DFT results

* decomposition of adsorbed Mo(N(CH3)2)4 into Mo(CH3NCH2)(N(CH3)2)3* plus H* on molybdenum ((321) facet) preloaded with 10.8 NH per square nanometre, 1.67 nm² cell: RPBE//rev-vdW-DF2 energy of the transition state relative to the gas-phase reactant 1.80 eV
* reaction Ir(EtCp)(cod)* → Ir(cod)* + (EtCp)* on Ir(211) precovered with 1.1 (EtCp) per nm², 1.82 nm² cell, cod: 1,5-cyclooctadiene: RPBE//rev-vdW-DF2 (remark: the barrier may be far too high, as the path may not begin at the reactant's lowest pose; the layer rearranges into a higher form than its reference, and a lower one may exist; the search may have missed a lower arrangement of the layer; the path may rise further; any barrier to entering the layer is left out; only an estimate, as no saddle converged) energy of the transition state relative to the gas-phase reactant 1.65 eV
* Si2H6* → SiH3SiH2* + H* on Ru(10-15) precovered with 5.9 Si/nm², 1.35 nm² cell: rev-vdW-DF2 (remark: this method missed its lab check on clean surfaces' barriers) energy of the transition state relative to the gas-phase reactant -3.36 eV
* reaction Rh(Me-amd)(CO)2* → Rh(Me-amd)(CO)* + CO* on Rh(111) precovered with 23.5 B per nm², 1.57 nm² cell, Me-amd: N,N'-dimethylacetamidinate: r2SCAN+rVV10//rev-vdW-DF2 (remark: the same calculation in rev-vdW-DF2 missed its lab check on clean surfaces' barriers; the layer has a lower arrangement that the search missed; the surface itself rearranges; the search may have missed a lower arrangement of the layer; the slab's lower magnetic state isn't used) energy of the transition state relative to the gas-phase reactant -1.73 eV, energy of the transition state less that on the clean surface, both relative to the gas 2.23 eV
* surface reaction TaI5(a) → TaI4(a) + I(a) on the Si termination of TaSi2(10-12) in the presence of 11.8 preadsorbed Si atoms per nm², 1.53 nm² cell: optB88-vdW//rev-vdW-DF2 (remark: the same calculation in rev-vdW-DF2 missed its lab check on clean surfaces' barriers; the saddle has no imaginary mode on a rigid slab) energy of the transition state relative to the gas-phase reactant -2.04 eV